the Mo monomer on Ta(110) with a quarter of the first-layer atoms replaced by Ti was studied in transition-state theory on RPBE with PBEsol's prefactor (remark: not checked against measurements; the added element's arrangement is assumed), where its rate per path of hopping in the easiest direction (25 °C) equals 12 s⁻¹.

WF6 on unpassivated Ge(111) (2×2) with adatoms and rest atoms (undissociated, 0.60 molecules/nm²) was studied in r2SCAN+rVV10, where its shortest bond from adsorbate W to surface Ge equals 2.75 Å and its largest change in W-F bond length on adsorption equals 0.058 Å.

Within r2SCAN ΔSCF on r2SCAN+rVV10 geometries, an O atom (in C9H21O3Ti; bonded to C and Ti; one of 3 alike) of the adsorbed product of the step Si-H* + Ti(OiPr)4 → Si-Ti(OiPr)3* + iPrOH on Si0.5Ge0.5(100)-(2×1) slab whose dimer atoms each carry one H (θ = 0.82 nm⁻²) (remark: not checked against measurements; one random arrangement of the alloy; the product may have lower forms) is found to have a core-level O 1s binding-energy shift (relative to O bonded to C and Ti in gaseous Ti(OiPr)4) of -0.25 eV, an initial-state part of the O 1s shift (relative to O bonded to C and Ti in gaseous Ti(OiPr)4) of 1.23 eV and a final-state (screening) part of the O 1s shift (relative to O bonded to C and Ti in gaseous Ti(OiPr)4) of -1.48 eV.

In on Hf's site next to Nb on Hf's site in monoclinic HfO2 [P21/c] (net spin 0 μB at charge 0 and 1 μB at charge -1) was studied in HSE (remark: such values missed their lab check), where its emission width at 0 K (electron capture at charge 0) equals 0.57 eV.

Within PBEsol ΔSCF on HSE06 geometries, an added F atom (bonded to 2 Al at 1.78 to 1.87 Å with an angle of 132°; 1.8 Å into the amorphous Al2O3 from the interface) at an O vacancy with added F (charge +1; 1.8 Å into the amorphous Al2O3 from the interface) in a stack of a-Al2O3/a-In3GaZn2O8 stack (remark: atoms' shifts narrowly missed their lab check; one small model of the interface; includes a wider rearrangement of the stack) is found to have a core-level F 1s binding energy (on a scale that puts the mean O 1s line of the amorphous Al2O3 at 531 eV, calibrated to one measured line of each element) of 686.81 eV.

an additional Ar atom in a-WSi2 (ensemble average over cells, no zero-point contribution) was studied in PBEsol on rescaled r2SCAN geometries (remark: not checked against measurements; a site's energy may be too low, if the glass itself settled; a cell of the glass isn't fully settled; a most stable site has a host atom moved to another place, and a lower one may have been missed; a learned potential made the glass), where its solution energy at the most stable site (per atom, from Ar gas) equals 4.21 eV.

Within r2SCAN with half a core hole, an O atom (neighbours In at 2.09 Å (which has 6 O), In at 2.12 Å (6 O), In at 2.15 Å (6 O)) in a-InGaZnO (In:Ga:Zn = 3:1:1) (defect-free, melt-quenched sample 5, broadened by 1 eV, energy scale aligned to the experimental peak of ZnO) (remark: not checked against measurements; a learned potential made the glass) is found to have a peak cross-section of the O K-edge absorption (1st of 2 peaks) of 1.13 Mb and a peak cross-section of the O K-edge absorption (2nd of 2 peaks) of 1.07 Mb.

Within optB88-vdW//rev-vdW-DF2, the elementary step AlI3* + * → AlI2* + I* on NiAl(100) with Al termination (remark: this method puts whole depositions too far uphill; an adsorbate has partly split) is found to have a reaction energy (each species adsorbed separately) of -0.29 eV.

Within harmonic transition-state theory on rev-vdW-DF2, the reaction Al(C2H5)2(EtCp)* → Al(C2H5)(EtCp)* + C2H5* on Al/Ir-terminated IrAl(110) (remark: this method missed its lab check on barriers; an adsorbate's ring lies on the surface, and has nearly left its metal) is found to have a log10 of the forward rate constant in s⁻¹ (200 °C) of 8.4, a log10 of the forward rate constant in s⁻¹ (300 °C) of 9.3, a log10 of the forward rate constant in s⁻¹ (400 °C) of 10.0 and a log10 of the backward rate constant in s⁻¹ (300 °C, per site at unit coverages) of 6.3.

Within harmonic transition-state theory on optB88-vdW//rev-vdW-DF2, the reaction Br2* → 2 Br* on Mo/Si-terminated tetragonal MoSi2(110) (remark: the same calculation in rev-vdW-DF2 missed its lab check on barriers; no saddle, as the path falls straight to the products; a reactant or product has no intact minimum) is found to have a log10 of the backward rate constant in s⁻¹ (300 °C, per site at unit coverages) of -10.3.

An O atom (bonded to 1 W at 1.76 Å and 1 In at 2.25 Å with an angle of 146°; bonded to the added W; 0.6 Å into the bixbyite In2O3 from the interface) at W on In's site with added H (charge +4; at the interface) in a stack of a-Al2O3/bixbyite In2O3(001) was studied in HSE06 ΔSCF (remark: atoms' shifts narrowly missed their lab check; one small model of the interface; includes a wider rearrangement of the stack), where its core-level O 1s binding-energy shift (relative to the same atom without the defect) equals 2.59 eV.

A N-on-O antisite defect next to an O-on-N antisite defect in sinoite (disilicon dinitride oxide) (minimum-energy configuration at every charge state) was studied in DD-r2SCAN (remark: its two charges lie on unlike sites or axes; not checked against measurements), where its transition level above valence band (+1/0) equals 2.07 eV, its pressure coefficient of the transition level's height above the valence band (+1/0) equals 7 meV/GPa and its pressure coefficient of the transition level's depth below the conduction band (+1/0) equals 56 meV/GPa.